Calculated properties

Compound, Symmetry, System, Theory, Remark, Result
keatite (SiO2), -, "Ga_Si defect (site 1 of 2), 1 out of 12", HSE06 hybrid DFT, doubtful, calculated gap between filled and empty levels 0.189 eV
tetragonal Mg1 O2 V1, I4_1/amd, "Zr_V defect, 1 out of 8", r²SCAN-L, -, calculated gap between filled and empty levels 0.106 eV
triclinic In8 P5 Sb3, P1, -, HSEsol, -, calculated gap between filled and empty levels 0.000 eV
tetragonal Ga2 S2 Te1, I4_1md, "Sb_S defect, 1 out of 12", r²SCANh, -, calculated gap between filled and empty levels 0.000 eV
Hf1 Se3, P21/m, "Re atom occupying a Se lattice site (site 1 of 3), substituted fraction x = 1/24", HSE06+D3(BJ), -, calculated gap between filled and empty levels 0.000 eV
VNbO4, C2/c, -, PBE0, -, calculated gap between filled and empty levels 2.547 eV; largest spin moment on one atom 1.597 μB
monoclinic As2 Ga6 P1 Sb3, Cm, -, DFT-LDA, -, calculated gap between filled and empty levels 0.132 eV
hexagonal Mo2 S1 Te3, P-6m2, "W_Mo defect (site 1 of 3), 1 out of 12", BEEF-vdW, -, calculated gap between filled and empty levels 0.000 eV
monoclinic Cu1 La1 S2, P2_1/c, "As_S defect (3-fold site), 1 out of 16", r²SCAN50, -, calculated gap between filled and empty levels 3.260 eV; net spin moment of the cell 1 μB; largest spin moment on one atom 0.372 μB
trigonal As5 B2 Ga4 Sb1, P3m1, -, SCAN+rVV10, -, calculated gap between filled and empty levels 0.000 eV
Pb2CdS3, P-3m1, "neutral Pb vacancy, 24-atom cell", HSE06 hybrid DFT, "doubtful: the k-points may have missed a band edge, or a crossing of bands", calculated gap between filled and empty levels 0.428 eV
monoclinic As3 Bi1 Ga4, C2, "S_As defect (site 1 of 2), 1 out of 18", HSE06 hybrid DFT, -, calculated gap between filled and empty levels 0.000 eV